Simulation summary

| Compound | Symmetry | System | Method | Result |
|---|---|---|---|---|
| ZnSnSb2 | I-42d | - | LDA | theoretical E_gap (HOMO-LUMO) 0.000 eV |
| monoclinic Ca₄PdIn(110) slab | C2/c | 14.5 Å film | HSE06 | electronic density of states near the Fermi level (within about 0.2 eV) 0.497 states/eV per atom |
| monoclinic Pb₃Sn₂HgTe₆ | Pm | bismuth substitutional on lead (site 2 of 3), 1 in 6 | PBEsol | substitution energy 0.2 eV |
| monoclinic Hf₃PtS₈ | C2/m | bismuth substitutional on sulfur (site 3 of 4), 1 in 24 | r2SCAN | net spin magnetic moment per cell 1 μB; maximum local spin moment 0.294 μB |